DFT results

r2SCAN run on vanadium silicide (VSi2) (#180), interstitial boron paired with a vanadium vacancy defect, in a hole beside the vacant site (remark: not checked against measurements) finished: formation energy relative to that of off-center B on V's site = -0.96 eV, formation energy relative to the most stable B site in the extreme V-rich limit, where a native defect has zero formation energy = 3.83 eV, formation energy relative to the most stable B site in the extreme Si-rich limit, where a native defect has zero formation energy = 0.00 eV, ΔE_f relative to the most stable B site (midpoint chemical potentials) = 1.30 eV